- hcp gold, substitutional Zn impurity (Zn<sub>Au</sub>), 1-in-36 replacement: LDA (VWN) density of states within about 0.4 eV of the Fermi level 0.321 states/eV per atom